First-principles data

According to PBEsol on r2SCAN geometries, Mg on Hf's site (3.2 Å into the monoclinic HfO2(010) from the electrode's outer plane; nearest its centre are Mg at 0.0 Å, O at 1.9 Å and O at 2.0 Å) in a stack of monoclinic HfO2(010) between TiN(001) electrodes (remark: atoms' shifts narrowly missed their lab check; one small model of the interface; the stack has a lower, rebuilt form) has an initial-state contribution to the defect-induced Hf 4f binding-energy shift of an atom 3.1 Å from the defect's center of -0.27 eV, an initial-state contribution to the defect-induced O 1s binding-energy shift of an atom 3.2 Å from the defect's center of -0.23 eV, a defect-induced Hf 4f core-level binding energy shift (initial-state approximation, single atom at 3.3 Å from the defect centre, lower-valued of 2 groups there) of -0.21 eV, a defect-induced Hf 4f XPS binding energy shift in the initial-state approximation for the one atom of the higher-valued of 2 types located 3.3 Å from the center of the defect of -0.02 eV, an initial-state contribution to the defect-induced N 1s binding-energy shift of an atom 3.3 Å from the defect's center of -0.21 eV and an initial-state contribution to the defect-induced Ti 2p binding-energy shift of an atom 3.4 Å from the defect's center of 0.18 eV.